{"formula": "[MoO2F2(OH)2]³⁻(aq)", "case": "distorted octahedral, doublet", "xc": "B3LYP-D4/C-PCM with no outer waters", "r(O–H) for the most positive H [angstrom]": 0.969, "vibrational ZPE [kJ mol⁻¹]": 87.5, "co-ordination number of the molybdenum centre": 6}
{"formula": "[Ga(C2H4NO2)(OH)(H2O)3]⁺ dissolved in water", "case": "octahedral, singlet, ligand bound by 1 amine N and 1 carboxyl O; ligand, in any protonation state: glycinate", "xc": "B3LYP-D4/C-PCM with no outer waters", "r(O–H) for the most positive H [angstrom]": 0.973, "vibrational ZPE [kJ mol⁻¹]": 416.6, "co-ordination number of the gallium centre": 6}
{"formula": "uncharged aqueous species [Cu(C4H4O4)(H2O)5]", "case": "octahedral, doublet, ligand bound by 1 carboxyl O; ligand, in any protonation state: succinate", "xc": "B3LYP-D4/C-PCM with no outer waters", "r(O–H) for the most positive H [angstrom]": 0.972, "vibrational ZPE [kJ mol⁻¹]": 538.8, "co-ordination number of the copper centre": 6}
{"formula": "[FeF5(H2O)]2− in water", "case": "octahedral, sextet", "xc": "B3LYP-D4/C-PCM with no outer waters", "r(O–H) for the most positive H [angstrom]": 0.971, "vibrational ZPE [kJ mol⁻¹]": 83.6, "co-ordination number of the iron centre": 6}
{"formula": "aqueous [SiO(C2H3NO2)(OH)2]²⁻", "case": "tetrahedral, singlet, ligand bound by 1 O on N; ligand, in any protonation state: acetohydroxamate", "xc": "B3LYP-D4/C-PCM with no outer waters", "r(O–H) for the most positive H [angstrom]": 0.968, "vibrational ZPE [kJ mol⁻¹]": 228.7, "co-ordination number of the silicon centre": 4}
{"formula": "uncharged aqueous species [MoO2(C6H5O2)2]", "case": "distorted octahedral, singlet, ligand bound by 2 phenolic O and 2 phenolic OH, protonated at coordinated phenolic O ×2; ligand, in any protonation state: catecholate", "xc": "B3LYP-D4/C-PCM with no outer waters", "r(O–H) for the most positive H [angstrom]": 0.972, "vibrational ZPE [kJ mol⁻¹]": 535.4, "co-ordination number of the molybdenum centre": 6}
{"formula": "[Ni(C3H2O4)2(H2O)2]2− in water", "case": "octahedral, triplet, ligand bound by 4 carboxyl O; ligand, in any protonation state: malonate", "xc": "B3LYP-D4/C-PCM with no outer waters", "r(O–H) for the most positive H [angstrom]": 0.971, "vibrational ZPE [kJ mol⁻¹]": 413.1, "co-ordination number of the nickel centre": 6}
{"formula": "aqueous [VF2(H2O)4]", "case": "octahedral, quartet", "xc": "B3LYP-D4/C-PCM with no outer waters", "r(O–H) for the most positive H [angstrom]": 0.970, "vibrational ZPE [kJ mol⁻¹]": 260.4, "co-ordination number of the vanadium centre": 6}
{"formula": "aqueous C6H6O7²⁻ ion", "case": "singlet, closed by a hydrogen bond from an acidic OH to another of its oxygens, protonated at alcohol O and carboxyl O; ligand, in any protonation state: citrate", "xc": "B3LYP-D4/C-PCM with no outer waters", "r(O–H) for the most positive H [angstrom]": 0.994, "vibrational ZPE [kJ mol⁻¹]": 329.7}
{"formula": "aqueous [IrCl3(H2O)3]⁺", "case": "octahedral, doublet", "xc": "B3LYP-D4/C-PCM with no outer waters", "r(O–H) for the most positive H [angstrom]": 0.977, "vibrational ZPE [kJ mol⁻¹]": 213.9, "co-ordination number of the iridium centre": 6}
{"formula": "Ru(C2H3N)(H2O)5³⁺ (aq)", "case": "octahedral, doublet, ligand bound by 1 N; ligand, in any protonation state: acetonitrile", "xc": "B3LYP-D4/C-PCM with no outer waters", "r(O–H) for the most positive H [angstrom]": 0.975, "vibrational ZPE [kJ mol⁻¹]": 463.6, "co-ordination number of the ruthenium centre": 6}
{"formula": "[Fe(NH3)2(OH)(H2O)3]²⁺ in aqueous solution", "case": "octahedral, sextet", "xc": "B3LYP-D4/C-PCM with no outer waters", "r(O–H) for the most positive H [angstrom]": 0.972, "vibrational ZPE [kJ mol⁻¹]": 427.0, "co-ordination number of the iron centre": 6}
{"formula": "aqueous [Cu(C4H5NO4)(H2O)3]", "case": "octahedral, doublet, ligand bound by 1 amine N and 2 carboxyl O; ligand, in any protonation state: iminodiacetate", "xc": "B3LYP-D4/C-PCM with no outer waters", "r(O–H) for the most positive H [angstrom]": 0.972, "vibrational ZPE [kJ mol⁻¹]": 452.4, "co-ordination number of the copper centre": 6}
{"formula": "[Mg(HO2)(H2O)5]⁺ dissolved in water", "case": "octahedral, singlet, ligand bound by 1 O, protonated at O; ligand, in any protonation state: peroxide", "xc": "B3LYP-D4/C-PCM with no outer waters", "r(O–H) for the most positive H [angstrom]": 0.970, "vibrational ZPE [kJ mol⁻¹]": 362.9, "co-ordination number of the magnesium centre": 6}
{"formula": "uncharged aqueous species [Hf(C3H4O3)(OH)2(H2O)3]", "case": "pentagonal bipyramidal, singlet, ligand bound by 1 alcohol O and 1 carboxyl O; ligand, in any protonation state: L-lactate", "xc": "B3LYP-D4/C-PCM with no outer waters", "r(O–H) for the most positive H [angstrom]": 0.971, "vibrational ZPE [kJ mol⁻¹]": 446.5, "co-ordination number of the hafnium centre": 7}
{"formula": "aqueous C3H8NO3⁺ ion", "case": "singlet, protonated at alcohol O, amine N and carboxyl O; ligand, in any protonation state: L-serinate", "xc": "B3LYP-D4/C-PCM with no outer waters", "r(O–H) for the most positive H [angstrom]": 0.977, "vibrational ZPE [kJ mol⁻¹]": 332.5}
{"formula": "uncharged aqueous species [CoCl3(H2O)3]", "case": "octahedral, singlet", "xc": "B3LYP-D4/C-PCM with no outer waters", "r(O–H) for the most positive H [angstrom]": 0.974, "vibrational ZPE [kJ mol⁻¹]": 212.6, "co-ordination number of the cobalt centre": 6}
{"formula": "aqueous species Co(C4H3O6)(H2O)3⁻", "case": "octahedral, quartet, ligand bound by 1 alcohol O, 1 alcohol OH and 1 carboxyl O, protonated at coordinated alcohol O; ligand, in any protonation state: L-tartrate", "xc": "B3LYP-D4/C-PCM with no outer waters", "r(O–H) for the most positive H [angstrom]": 0.971, "vibrational ZPE [kJ mol⁻¹]": 402.7, "co-ordination number of the cobalt centre": 6}
{"formula": "aqueous species MoF(OH)3(H2O)2⁻", "case": "octahedral, quartet", "xc": "B3LYP-D4/C-PCM with no outer waters", "r(O–H) for the most positive H [angstrom]": 0.972, "vibrational ZPE [kJ mol⁻¹]": 226.9, "co-ordination number of the molybdenum centre": 6}
{"formula": "[Pd(NH3)3(OH)]⁺ dissolved in water", "case": "square planar, singlet", "xc": "B3LYP-D4/C-PCM with no outer waters", "r(O–H) for the most positive H [angstrom]": 0.968, "vibrational ZPE [kJ mol⁻¹]": 341.7, "co-ordination number of the palladium centre": 4}
{"formula": "uncharged aqueous species [Ge(H3SiO4)2(OH)2]", "case": "tetrahedral, singlet, ligand bound by 2 O, protonated at O ×6; ligand, in any protonation state: silicate", "xc": "B3LYP-D4/C-PCM with no outer waters", "r(O–H) for the most positive H [angstrom]": 0.970, "vibrational ZPE [kJ mol⁻¹]": 323.4, "co-ordination number of the germanium centre": 4}
{"formula": "uncharged aqueous species [CaF(OH)(H2O)6]", "case": "distorted square antiprismatic, singlet", "xc": "B3LYP-D4/C-PCM with no outer waters", "r(O–H) for the most positive H [angstrom]": 0.970, "vibrational ZPE [kJ mol⁻¹]": 410.8, "co-ordination number of the calcium centre": 8}
{"formula": "uncharged aqueous species [Ge(OH)2(H2O)]", "case": "trigonal pyramidal, singlet", "xc": "B3LYP-D4/C-PCM with no outer waters", "r(O–H) for the most positive H [angstrom]": 0.973, "vibrational ZPE [kJ mol⁻¹]": 131.6, "co-ordination number of the germanium centre": 3}
{"formula": "aqueous [NiF(OH)(H2O)4]", "case": "octahedral, triplet", "xc": "B3LYP-D4/C-PCM with no outer waters", "r(O–H) for the most positive H [angstrom]": 0.971, "vibrational ZPE [kJ mol⁻¹]": 290.0, "co-ordination number of the nickel centre": 6}